Calculated properties

hybrid DFT (HSE06) predicts that the As(Te) defect in Zn₂Cd₂Se₃Te in C2 (1/4 substitution) has a substitution energy E_sub of 2.0 eV.

r2SCAN+D3(BJ) gives the Ge(Cu) defect in 3R-CuYO₂ (1/7 substitution) (remark: doubtful: the result may have an error that comes from the set-up or the analysis) a largest on-site spin moment of 0.117 μ_B.

HSE12s gives SbSe₂ in C2/m a calculated Eg of 1.2 eV.

DFT (r2SCAN) predicts that Zn₄Cd₄S₅Te₃ in P3m1 has a calculated E_LUMO − E_HOMO of 0.186 eV.